Computed values

With DFT (r2SCAN), we obtain for Rb₂UO₂Cl₄·2H₂O(010) (space group P1̄, No. 2) (Cl-terminated, with H beneath) an E_surf of 0.12 J m-2.